Simulation summary

Q: What does GW (G0W0@HSE06) give for rhombohedral Ba₃MoO₆ (R-3)?
A: The calculated VBM–CBM gap is 4.34 eV.

Q: What does GW (G0W0@HSE06) give for monoclinic GaAl₃N₂P₂ (Pm) (uniaxial strain ∥ [001]: +1.5%)?
A: The calculated VBM–CBM gap is 1.96 eV.

Task: estimate the vdW-DF-C09 result for tetragonal LaAuZn₂Ge (I4mm).
Answer: calculated VBM–CBM gap 0.00 eV

Task: estimate the BEEF-vdW result for orthorhombic AlBN₂ (Pmn2₁) (-0.5% (001) biaxial strain).
Answer: calculated VBM–CBM gap 4.53 eV

Q: What does AM05 give for monoclinic InGaY₄As₆ (Cm)?
A: The calculated VBM–CBM gap is 0.00 eV.

As measured, unstrained InSbSe3 (α, orthorhombic) has a band gap of 1.1 eV.
Q: What does HSE06+D3(BJ) give for orthorhombic InSbSe₃ (Cmc2₁) (uniaxial strain ∥ [100]: +1.5%)?
A: The calculated VBM–CBM gap is 0.60 eV.

Task: estimate the r2SCAN+SOC result for tetragonal LiCu₂SbS₄ (I-42m) (lattice parameters set to LiCu₂BiS₄ values).
Answer: calculated VBM–CBM gap 0.23 eV

In the lab, CdF2 (Fm-3m) shows a band gap of 8.0 eV (approximate).
Task: estimate the DFT-HSE06 result for cubic CdF₂.
Answer: calculated VBM–CBM gap 5.14 eV

Task: estimate the DFT-HSE06 result for In4N2PSb (P3m1) (-3% biaxial strain in the (0001) plane, other dimensions held).
Answer: calculated VBM–CBM gap 0.00 eV

Q: What does LC-ωPBE give for monoclinic MgCdH₂O₂F₂ (Pm)?
A: The calculated VBM–CBM gap is 10.44 eV.

Task: estimate the r2SCAN-L result for cubic ScIrCo₄ (F-43m).
Answer: calculated VBM–CBM gap 0.00 eV

Task: estimate the HISS+SOC result for tetragonal SnMgSSe (P-4m2).
Answer: calculated VBM–CBM gap 0.88 eV